Calculated properties

With r2SCAN+rVV10, we obtain for the reaction Si-O + HBr → Si-Br + H-O of one molecule with one Si-O bond in OSG network (SiCOH) of composition Si22C22O33H66 with as many CH3 groups as silicon atoms (pre-reactive complex, one typical scissile bond (1.63 Å), attack at Si bearing 3 O and 1 C, leaving-group O attached to 2 Si, angle at O of 130°) (remark: the glass is a bond-switching model) a separation between the Si under attack and the departing O of 1.65 Å, an interatomic distance from the attacked Si center to the Br of the reacting molecule of 4.35 Å, a distance between the Br of the molecule and the transferred H of 1.45 Å and a distance between the leaving O and the transferred H of 1.79 Å.
With r2SCAN+rVV10, we obtain for the reaction Si-O + HCl → Si-Cl + H-O of one molecule with one Si-O bond in p-OSG (SiCOH) with 2 CH3 per 3 Si (cell composition Si27C18O45H54) (in the reactant complex for cleavage of one typical Si–O bond (length 1.61 Å, Si–O–Si angle 149°, Si center bound to 4 O, departing O to 2 Si)) (remark: the glass is a bond-switching model) a separation between the Si under attack and the departing O of 1.61 Å, an interatomic distance from the attacked Si center to the Cl of the reacting molecule of 5.13 Å, a distance between the Cl of the molecule and the transferred H of 1.30 Å and a distance between the leaving O and the transferred H of 4.82 Å.
With r2SCAN+rVV10, we obtain for the reaction Si-O + H2O → Si-OH + H-O of one molecule with one Si-O bond in bond-switching model of amorphous SiO2 at normal density (transition state for attack on a representative 1.61 Å Si–O bond, attacked Si coordinated by 4 O, leaving O by 2 Si at 166° to that bond) (remark: the glass is a bond-switching model; the highest of 2 saddles; the attacked bond doesn't fully break; a higher saddle may lie on the way) a separation between the Si under attack and the departing O of 2.18 Å, an interatomic distance from the attacked Si center to the O of the reacting molecule of 1.70 Å, a distance between the O of the molecule and the transferred H of 1.66 Å and a distance between the leaving O and the transferred H of 0.99 Å.
With r2SCAN+rVV10, we obtain for the reaction Si-OH + H2 → Si-H + H2O of one molecule with one Si-OH bond in non-crystalline SiO2 with 1 mol of OH per 6 mol of Si (simulation cell Si36O75H6) (at one 1.62 Å bond picked for a low transition state, with the attacked Si bonded to 4 O, and the leaving O to 1 H and 1 Si at an angle of 118° to the bond, with the molecule beside it, before it reacts) (remark: the glass is a bond-switching model) a separation between the Si under attack and the departing O of 1.62 Å, a separation between the Si under attack and the incoming molecule's attacking H of 3.43 Å, a H(attacking)–H(transferred) distance of 0.74 Å and a distance between the leaving O and the transferred H of 2.85 Å.
Calculations on the reaction Si-O + NH3 → Si-NH2 + H-O of one molecule with one Si-O bond in amorphous Si2N2O (at one 1.63 Å bond picked for a low transition state, with the attacked Si bonded to 3 O and 1 N, and the leaving O to 2 Si at an angle of 120° to the bond, with the molecule beside it, before it reacts) with r2SCAN+rVV10 (remark: a learned potential made the glass) yield a separation between the Si under attack and the departing O of 1.69 Å, an interatomic distance from the attacked Si center to the N of the reacting molecule of 1.94 Å, a distance between the N of the molecule and the transferred H of 1.03 Å and a distance between the leaving O and the transferred H of 2.45 Å.
With r2SCAN+rVV10, we obtain for the reaction Si-O + HF → Si-F + H-O of one molecule with one Si-O bond in amorphous Zn2SiO4 (at one 1.63 Å bond picked as typical, with the attacked Si bonded to 4 O, and the leaving O to 1 Si and 2 Zn at angles of 122° and 129° to the bond, at the transition state) (remark: a learned potential made the glass; other bonds change too; a higher saddle may lie on the way) a separation between the Si under attack and the departing O of 1.90 Å, an interatomic distance from the attacked Si center to the F of the reacting molecule of 1.69 Å, a distance between the F of the molecule and the transferred H of 1.78 Å and a distance between the leaving O and the transferred H of 0.98 Å.
With r2SCAN+rVV10, we obtain for the reaction Si-O + HF → Si-F + H-O of one molecule with one Si-O bond in organosilica glass (SiCOH) with Si:CH3 = 3:1 (model composition Si30C10O55H30) (before reaction, molecule adjacent to a single bond of length 1.63 Å selected for low TS energy, target Si bound to 4 O, departing O bound to 2 Si with a bond angle of 127°) (remark: the glass is a bond-switching model) a separation between the Si under attack and the departing O of 1.63 Å, an interatomic distance from the attacked Si center to the F of the reacting molecule of 4.46 Å, a distance between the F of the molecule and the transferred H of 0.95 Å and a distance between the leaving O and the transferred H of 3.56 Å.
Calculations on the reaction Si-O + HF → Si-F + H-O of one molecule with one Si-O bond in Si32P4O74 supercell representing PSG with Si/P = 8 (single typical site, bond length 1.62 Å, target Si coordination: 4 O, leaving O coordination: 2 Si, bond angle at O: 148°, evaluated for the reaction product) with r2SCAN+rVV10 (remark: the glass is a bond-switching model) yield a separation between the Si under attack and the departing O of 2.91 Å, an interatomic distance from the attacked Si center to the F of the reacting molecule of 1.59 Å, a distance between the F of the molecule and the transferred H of 2.93 Å and a distance between the leaving O and the transferred H of 0.97 Å.
With r2SCAN+rVV10, we obtain for the reaction Si-O + HF → Si-F + H-O of one molecule with one Si-O bond in amorphous Si4O5N2 (at one 1.59 Å bond picked as typical, with the attacked Si bonded to 4 O, and the leaving O to 2 Si at an angle of 128° to the bond, in the product) (remark: a learned potential made the glass; the attacked bond doesn't fully break) a separation between the Si under attack and the departing O of 1.91 Å, an interatomic distance from the attacked Si center to the F of the reacting molecule of 1.63 Å, a distance between the F of the molecule and the transferred H of 3.20 Å and a distance between the leaving O and the transferred H of 0.98 Å.
With r2SCAN+rVV10, we obtain for the reaction Si-O + H2 → Si-H + H-O of one molecule with one Si-O bond in fluorine-doped silicate glass (SiOF) with 7 at% F (Si36F8O68 supercell) (single typical site, bond length 1.62 Å, target Si coordination: 4 O, leaving O coordination: 2 Si, bond angle at O: 142°, evaluated for the reaction product) (remark: the glass is a bond-switching model) a separation between the Si under attack and the departing O of 3.23 Å, a separation between the Si under attack and the incoming molecule's attacking H of 1.45 Å, a H(attacking)–H(transferred) distance of 3.17 Å and a distance between the leaving O and the transferred H of 0.97 Å.
Calculations on the reaction Si-O + H2 → Si-H + H-O of one molecule with one Si-O bond in BPSG oxide with atomic ratios B/Si = 3/14 and P/Si = 2/14 (simulation cell Si28B6P4O75) (at one 1.62 Å bond picked for a low product, with the attacked Si bonded to 4 O, and the leaving O to 1 B and 1 Si at an angle of 121° to the bond, in the product) with r2SCAN+rVV10 (remark: the glass is a bond-switching model; other bonds change too) yield a separation between the Si under attack and the departing O of 2.99 Å, a separation between the Si under attack and the incoming molecule's attacking H of 1.45 Å, a H(attacking)–H(transferred) distance of 3.32 Å and a distance between the leaving O and the transferred H of 0.97 Å.
Calculations on the reaction Si-O + NH3 → Si-NH2 + H-O of one molecule with one Si-O bond in amorphous phase of Al2SiO5 (at one 1.6 Å bond picked for a low product, with the attacked Si bonded to 4 O, and the leaving O to 1 Si and 1 Al at an angle of 156° to the bond, with the molecule beside it, before it reacts) with r2SCAN+rVV10 (remark: a learned potential made the glass; other bonds change too) yield a separation between the Si under attack and the departing O of 1.60 Å, an interatomic distance from the attacked Si center to the N of the reacting molecule of 4.78 Å, a distance between the N of the molecule and the transferred H of 1.02 Å and a distance between the leaving O and the transferred H of 3.71 Å.